Calculated properties

Task: estimate the r2SCAN+rVV10 result for bis(dimethylamino)dimethylsilane adsorbed on methylated a-SiO2 slab modeling SiOCH, bearing 2.8 Si-CH3 groups and 1.4 OH groups per nm² (A = 1.45 nm² per cell) (remark: not checked against measurements; one patch of a glass that a learned potential made; the slab may have a lower form).
Answer: adsorption energy of the intact molecule, negative when bound -0.92 eV

Task: estimate the DD-r2SCAN result for a Va_In-W_In pair in IGZO (P2/m, No. 10) (no cation disorder, lowest-energy defect geometry at each charge) (remark: not checked against measurements).
Answer: (+/0) CTL above the VBM 1.51 eV, pressure coefficient of ε(+1/0) − EV -13 meV/GPa and pressure coefficient of the (+1/0) transition level relative to the conduction band, as depth below the CBM 36 meV/GPa

Q: What does scalar-relativistic CCSD(T) give for an isolated pair of neutral I and Re atoms (lowest electronic state found, relative to the separate atoms) (remark: not checked against measurements; lacks spin-orbit coupling, which matters here; less sure, as one determinant describes the pair poorly)?
A: The pair interaction energy at an interatomic distance of 2.4 Å is -1.562 eV.

Q: What does rev-vdW-DF2 give for CoCl* → Co* + Cl* on Co(0001) (remark: this method puts whole depositions too far uphill)?
A: The ΔE_rxn (species adsorbed separately) is -0.14 eV.

Task: estimate the r2SCAN+rVV10//rev-vdW-DF2 result for the reaction CH2CHCHCH* → CHCHCHCH* + H* on Ru(0001) (remark: not checked against measurements).
Answer: ΔE_rxn (species adsorbed separately) -0.52 eV

Q: What does B2GP-PLYP-D3(BJ)//ωB97X-D3(BJ) give for the gas-phase ion-pair formation e⁻ + GeMe3(CH2Ph) → GeMe2(CH2Ph)⁺ + CH3⁻ + e⁻ (remark: not checked against measurements)?
A: The thermochemical reaction threshold ΔE(0 K) is 9.36 eV.

Q: What does r2SCAN-D4//ωB97X-D3(BJ) give for the gas-phase ion-pair formation e⁻ + CH2=CMeCOOMe → CH3C(CH2)CO⁺ + OCH3⁻ + e⁻ (parent molecule: methyl methacrylate) (remark: not checked against measurements)?
A: The thermochemical reaction threshold ΔE(0 K) is 9.35 eV.

Task: estimate the rev-vdW-DF2//r2SCAN+rVV10 result for the reaction Mg* + en(g) → Mg(en)* (en = ethylenediamine) at a top Mg atom (originally bonded to 5 Cl) on (10-14)-oriented MgCl2 surface (surface area of 1.56 nm² per cell) (remark: not checked against measurements).
Answer: energy of reaction for ligand uptake -1.76 eV

Task: estimate the r²SCAN result for a Ca_Si center in ordered Ge0.25Si0.75 (P-4m2, No. 115) (ordered alloy, Wyckoff position 2g with 2 Si and 2 Ge neighbors at an average distance of 2.38 Å).
Answer: distance between Ca and its nearest neighbor Si in the -1 charge state 2.85 Å, displacement of Ca from the lattice site in charge state -1 0.92 Å, distance between Ca and its nearest neighbor Si in the -2 charge state 2.83 Å and displacement of Ca from the lattice site in charge state -2 1.01 Å

Q: What does r2SCAN on r2SCAN+rVV10 geometries give for a surface Ir atom (bonded to H and 9 Ir; level with the adsorbate-free surface's top heavy atom; one of 3 alike) beside the adsorbed product of the step Ru(EtCp)2 → C14H17Ru* + H* (Ru(EtCp)2 dissociates at a C-H bond of an ethyl's CH3) on bare Ir(111) (coverage 0.98 per nm²) (remark: the product may have lower forms)?
A: The ground-state QTAIM charge of Ir is -0.03 e, the Q_Bader of Ir (final state, incl. core-hole charge) is -0.18 e and the highest minus lowest initial-state Ir 4f7/2 core-level shift (CLS) among like atoms is 0.06 eV.

Task: estimate the ωB97M-V//PBE0-D3(BJ) result for the gas-phase reaction SiH3N(C(CH3)(NCH3))(CH3) → SiHN(C(CH3)(NCH3))(CH3) + H2 (remark: this method missed its lab check on main-group barriers).
Answer: ΔH‡ at 298 K for one step 239.4 kJ/mol

Task: estimate the r2SCAN+rVV10//rev-vdW-DF2 result for the reaction Al(CH3CH(CH2)CH3)(Cp)* → Al(CH3CH(CH2)CH3)* + (Cp)* on Al-terminated Al3Ta(110) (remark: this method puts whole depositions too far uphill).
Answer: ΔE_rxn (species adsorbed separately) 0.13 eV

Q: What does PBEsol on HSE06 geometries give for a Va_C-As_Si pair in 4H-silicon carbide (P63mc, No. 186) (4H polytype, charge 0, spin 1/2, on the hexagonal site of Si and the quasi-cubic site of C, about Cs symmetry, nucleus: Si with 3 C at 1.87 to 1.98 Å, 3.04 Å from the atom with the most spin, mean of 2 alike) (remark: the isotropic part lacks core polarization)?
A: The ²⁹Si Fermi contact term is -40.3 MHz and the ²⁹Si anisotropic HFCC A_aniso (A∥ = A_iso + 2A_aniso) is -5.03 MHz.

Task: estimate the harmonic transition-state theory on rev-vdW-DF2 result for the surface step NH* + O* → OH* + N* over Al/Sc-terminated Al3Sc(111) (remark: this method missed its lab check on barriers).
Answer: lg(kf/s⁻¹) at 200 °C, site-normalised, unit coverages -3.6, lg(kf/s⁻¹) at 300 °C, site-normalised, unit coverages -0.7, lg(kf/s⁻¹) at 400 °C, site-normalised, unit coverages 1.3 and log10 kb (s⁻¹ per site, unit coverages) at 300 °C 12.3

Task: estimate the PBE0-D3(BJ)//ωB97X-D3(BJ) result for the gas-phase reaction HfCpCl3 + B(OH)(OSiH3)2 → Hf(OB(OSiH3)2)CpCl2 + HCl (second reactant: a molecular model of boron's hydroxyl; surface modeled: silica) (remark: not checked against measurements).
Answer: enthalpy change from reactants to products at 298 K 15.3 kJ/mol

Task: estimate the HSE06 on r2SCAN+rVV10 geometries result for antipolar orthorhombic (Pbca) Hf0.5Zr0.5O2 doped with 12.5 cat.% C (unstressed, disorder represented by a single Hf14Zr14C4O64 quasirandom cell) (remark: not checked against measurements).
Answer: theoretical bandgap energy (counting any defect levels) 4.78 eV

Q: What does harmonic transition-state theory on rev-vdW-DF2 give for the reaction Ta(N(CH3)2)3(NH3)* → Ta(N(CH3)2)3(NH2)* + H* on N-terminated ε-TaN(10-11) (remark: this method missed its lab check on barriers)?
A: The log10 k_fwd (s⁻¹) at 200 °C is 9.7, the log10 k_fwd (s⁻¹) at 300 °C is 10.3, the log10 k_fwd (s⁻¹) at 400 °C is 10.7 and the log10 kb (s⁻¹ per site, unit coverages) at 300 °C is -4.9.

Q: What does RPBE on rescaled rev-vdW-DF2 geometries give for Cl in place of one W atom 3.1 Å below the W(100) surface (remark: the same calculation in rev-vdW-DF2 missed its lab check on pure metals)?
A: The E_f(Cl_W) vs. HCl(g) − 0.5 H2(g) and solid W is 5.38 eV and the E_seg (vs. equivalent site 4.6 Å deep, negative when this site is preferred) is -0.48 eV.

Q: What does B2GP-PLYP-D3(BJ)//ωB97X-D3(BJ) give for O atom loss from gaseous SbO2Br to form SbOBr (remark: not checked against measurements)?
A: The bond dissociation energy (BDE) at 0 K is 2.20 eV.

Task: estimate the r2SCAN with semicore states result for an O atom (bonded to 1 In and 2 Ga at 1.96 to 2.22 Å) in amorphous In-Ga-Zn oxide (In:Ga:Zn = 1:4:1) (defect-free, quenched sample 1) (remark: such values missed their lab check; a learned potential made the glass).
Answer: ¹⁷O NMR quadrupolar coupling parameter C_Q 4.23 MHz

Task: estimate the ωB97M-V//ωB97X-D3(BJ) result for the gas-phase dissociation Nb(NtBu)Cl⁺ → NbCl + NtBu⁺ (rearranged) (remark: not checked against measurements).
Answer: energy of dissociation at 0 K 4.49 eV

Task: estimate the r2SCAN+rVV10 result for the reaction 1/2 H2(g) → H(surface) on initially bare Al(111), after adsorbing 7.3 H per nm² (0.83 nm² cell) (remark: this method missed its lab check; a rebuilt layer, which a real surface needn't reach).
Answer: average reaction energy from zero to this coverage 0.09 eV and ΔEr averaged over the coverage interval starting at 4.8 nm⁻² and ending at this coverage -0.05 eV

Task: estimate the r²SCAN result for an In atom (bonded to 6 O at 2.07 to 2.63 Å) in amorphous In-Ga-Zn oxide (In:Ga:Zn = 5:1:6) (defect-free, quenched sample 3) (remark: such values missed their lab check, which had only other elements; a learned potential made the glass).
Answer: ¹¹⁵In nuclear quadrupole coupling constant (C_Q) -315 MHz and asymmetry parameter η of the electric field gradient tensor 0.76

Task: estimate the r2SCAN+rVV10 result for zinc-blende-type Al0.75Sc0.25N alloyed with La at a cation fraction of 16.7% (unstressed, disorder represented by a single Al28Sc12La8N48 quasirandom cell) (remark: not checked against measurements).
Answer: cell parameter a 4.668 Å